NaLi₂Sb (Fm3̄m), (110) face, 16.7 Å slab by HSE06 → calculated smallest direct gap 1.349 eV
HfZrSSe₃ (Cm), free-standing 2D crystal, 1-layer by HSE06+D3 → calculated smallest direct gap 1.380 eV
Ga₂PSb (Cm), (010) face, 4.1 Å slab by GGA-PBEsol → calculated smallest direct gap 1.556 eV
Yb₂Si₂O₇, (110) surface slab, ~11 Å thick, outermost O replaced by S by HSE06 (remark: 4f levels left out) → calculated smallest direct gap 5.348 eV